a-InGaO (In:Ga = 2:1), In atom (bonded to 6 O; 3.84 Å from the defect) at interstitial H (charge +1; as a hydroxyl; nearest metals Ga at 2.2 Å, Ga at 2.5 Å, In at 2.7 Å, In at 2.8 Å and Ga at 2.8 Å) / LAK on r2SCAN geometries (remark: such values missed their lab check, which had only other elements; a learned potential made the glass) / nuclear quadrupole interaction constant C_Q(¹¹⁵In) 193 MHz
Si₀.₅Ge₀.₅(100)-(2×1) slab whose dimer atoms each carry one H, reaction Si-H* + SiCl4 → Si-SiCl3* + HCl (ligand exchange on a hydrogen-ended surface), 1.22 nm² cell / r2SCAN+rVV10 (remark: not checked against measurements; one random arrangement of the alloy) / ΔE‡ (from the adsorbed state) 1.97 eV / transition-state energy relative to the separated reactants 1.66 eV / ΔE‡_rev (adsorbed products) 1.39 eV / effective energy barrier including the desorption step (largest climb from any state to any later state) 1.97 eV
dimerized Si(100) (2×1) with a single Cl chemisorbed on every dimer atom, one impact of a neutral 75 eV Ar atom, incident along the normal, aimed at a point 0.1 Å from the highest atom, which is Cl, on a line that passes 0.10 Å from Cl 1.9 Å above the top and 0.67 Å from Si at the top, slab at 0 K, depths below the host's highest atom, negative above it / r2SCAN molecular dynamics (remark: one trajectory, not a mean) / kinetic energy (KE) of the substrate atoms at a simulation time of 37.2 fs 64.53 eV / kinetic energy (KE) of the substrate atoms at a simulation time of 69.6 fs 46.05 eV / kinetic energy (KE) of the substrate atoms at a simulation time of 152.2 fs 17.91 eV / kinetic energy (KE) of the substrate atoms at a simulation time of 236.2 fs 13.30 eV / kinetic energy (KE) of the substrate atoms at a simulation time of 278.2 fs 15.15 eV / kinetic energy (KE) of the substrate atoms at a simulation time of 362.2 fs 14.83 eV
amorphous GaF3, reaction Ga* + 3 F* + 2 PMe3(g) → Ga vacancy + GaF3(PMe3)2(g) at a top Ga atom (originally bonded to 5 F), 1.39 nm² cell / r2SCAN+rVV10 (remark: not checked against measurements; one site of one small amorphous model) / overall reaction energy, normalised to the number of atoms removed 0.46 eV
aqueous-phase reaction between SiF₃(CH₂NH₂) and H₂O forming CH₃(NH₂) and SiF₃(OH), undissociated molecules at 1 mol/L in pure water, no explicit solvent / ωB97M-V/C-PCM//B3LYP-D4 (remark: checked against only a few measurements) / free energy of reaction ΔGr (T = 25 °C) -106.3 kJ/mol
baddeleyite-type hafnium oxide, Nb_{Hf}-Sn_{Hf} associate, charge 0, spin 1/2, about C1 symmetry, nucleus: Hf with 7 O at 2.05 to 2.26 Å, 4.04 Å from the atom with the most spin / DD-PBE0 on HSE06 geometries / Voronoi spin population of the atom 0.004 electrons
fluorinated monoclinic ZrO₂(-111), with 18.0 F per nm², etch step *ZrF4 + HCl(g) → *ZrF4-Cl + H (on 1 O), where Cl is shared with Zr (HCl splitting its H-Cl bond), at a site with one Zr that starts bonded to O at 1.97, O at 1.99, O at 2.24, F at 2.02, F at 2.07, F at 2.16 and F at 2.36 Å, 1.33 nm² cell / HSE06-D3(BJ)//r2SCAN+rVV10 (remark: the saddle may be that of another motion; the surface is metastable, as it has a lower form) / calculated electronic band gap of the thin slab in the transition structure, with surface states included 4.61 eV
clean Cu₂O(111), O atom (in C2F3O2; bonded to C; accepting an H bond from O) of reacted CF3COOH (split into C2F3O2 (on Cu) and H (on O)), coverage 0.81 per nm² / r2SCAN on r2SCAN+rVV10 geometries (remark: another termination may be more stable; the surface is metastable, as it has a lower form; includes a rearrangement of the slab; other products may be lower; less sure, as electrons probably drifted into a level that the hole pulls down) / atoms-in-molecules (AIM) charge on O with the core vacancy present and its charge counted -0.69 e / Bader electrons gained by the adsorbate upon core-hole creation (overestimates the charge transfer) 0.26
6-layer WS₂ stacked AbA BcB CaC BcB CaC AbA from bottom to top, sites lettered from the bottom, anions in capitals / HSE06 on r2SCAN+rVV10 geometries (remark: not checked against measurements) / proportion of the valence-band-edge state localised in layer 6 from the bottom 6 % / E_CBM at K w.r.t. the vacuum above the top surface -3.945 eV / contribution of layer 1 from the bottom to the conduction band minimum 100 % / contribution of layer 2 from the bottom to the conduction band minimum 0.00 % / contribution of layer 3 from the bottom to the conduction band minimum 0.00 % / contribution of layer 4 from the bottom to the conduction band minimum 0.00 %
amorphous multicomponent oxide with In, Ga and Zn cations in a mole ratio of 5:1:6, Ga atom (neighbours O at 1.85, 1.86 and 1.93 Å; H at 1.58 Å; nearest metal In at 3.05 Å; 1.58 Å from the defect) at an O vacancy holding one H (charge +1; as H on metal; the missing O was bonded to 2 In and 1 Ga; nearest metals Ga at 1.8 Å, In at 2.5 Å, In at 2.5 Å, Zn at 3.2 Å and In at 3.6 Å) / r2SCAN (remark: not checked against measurements; a learned potential made the glass; without the cell's charged background, about 0.2 eV higher per unit of positive charge; with the core hole its sign may differ) / initial-state Ga 1s core-level binding energy shift relative to the Ga average in the defect-free film 0.32 eV / initial-state contribution to the Ga 1s binding energy shift, referenced to the same atom with no defect present 0.25 eV
otherwise clean InP(110), reaction AsHC(CH3)3* → AsH* + H* + CH2C(CH3)2(g) (β-hydride elimination; the group's β H atom goes to a surface P atom that is bonded to its site) at two bonded surface atoms (In-AsHC(CH3)3 and P-H), 1.47 nm² cell / r2SCAN+rVV10 / r(H-P), bond formed, in the product geometry 1.42 Å
aqueous cleavage of the Si-O bond of Si(OH)F2-OH by F⁻ with NH4⁺, 3 further explicit waters, etchant at 1 mol/L, its parts already together, associative path / ωB97M-V/SMD//B3LYP-D4 (remark: this method missed its lab check) / largest free energy barrier at 25 °C measured from the reactants or any preceding minimum 55.5 kJ/mol / log10 of the pseudo-first-order Eyring rate constant per bond in s⁻¹ at 25 °C and 1 mol/L preassociated etchant 3.1
amorphous multicomponent oxide with In, Ga and Zn cations in a mole ratio of 2:3:1, O atom (bonded to 2 Ga; to 2 Ga and 1 Zn without the defect; 2.53 Å from the defect) at an O vacancy with one H 2.0 Å away (charge -1; as H on metal; the missing O was bonded to 1 In and 2 Ga; the metals nearest to the vacant site are In at 1.5 Å, Ga at 2.0 Å, Ga at 2.6 Å, Zn at 3.3 Å and Ga at 3.4 Å) / r2SCAN (remark: not checked against measurements; a learned potential made the glass; it may ionize in a larger cell; metals trap two of the electrons, and in HSE06 such forms are almost never as stable as charge +1; without the cell's charged background, about 0.2 eV higher per unit of positive charge; with the core hole its sign may differ) / initial-state O 1s core-level binding energy shift relative to the O average in the defect-free film -0.57 eV / initial-state contribution to the O 1s binding energy shift, referenced to the same atom with no defect present 0.00 eV
hydroxylated wurtzite ZnO(10-10), with 3.0 terminal OH, 3.0 bridging OH and 3.0 H2O per nm², Mo atom (in ClMoO2; bonded to 2 O and Cl, and to O of the surface) of reacted MoO2Cl2 (split into ClHMoO3 (with OH from the slab, with no bond to the surface) and Cl (on Zn)), coverage 0.75 per nm² / r2SCAN on r2SCAN+rVV10 geometries (remark: other products may be lower; less sure, as electrons probably drifted into a level that the hole pulls down) / atoms-in-molecules (AIM) charge on Mo with the core vacancy present and its charge counted 2.24 e / Bader electrons gained by the adsorbate upon core-hole creation (overestimates the charge transfer) 0.56
A-lanthanum oxide, substitutional vanadium on the lanthanum site, charge +2 / r2SCAN (remark: such values missed their lab check, which had only other elements) / initial-state chemical shift of the La 3d binding energy with respect to the defect-free host, averaged over 2 atoms located 3.4 Å from the center of the defect 0.32 eV / La 3d binding energy shift relative to defect-free bulk in the initial-state approximation (single atom 3.5 Å from the defect centre) 0.37 eV / initial-state chemical shift of the La 3d binding energy with respect to the defect-free host, averaged over 5 atoms located 4.0 Å from the center of the defect 0.31 eV
wurtzite AlN co-doped with Be (25% of cation sites) and Hf (25% of cation sites), stress-free, one quasi-random Al24Be12Hf12N48 cell, uniform polarization reversal through the layered hexagonal structure / HSE06 on r2SCAN+rVV10 geometries (remark: not checked against measurements) / polarization switching barrier 142.4 meV per formula unit